First-principles data

## Ge(100)-(2×1), with one SH and one H on each dimer, and every SH on the same side of the row, band of the antisymmetric deformation of CH3 bonded to N (12 modes per cell) at the reacting site after the step S-H* + Hf(NMe2)4 → S-Hf(NMe2)3* + HNMe2, 1.3 nm² cell
rev-vdW-DF2 results
remark: the product may have lower forms
harmonic freq. (intensity-weighted avg.): 1441 cm^-1